DFT results

rhombohedral Al4AgCu3O8 (R-3m, No. 166) was studied in hybrid DFT (HSE06), where its mixing enthalpy with respect to R-3m CuAlO2 and R-3m AgAlO2 equals 11.99 meV/atom.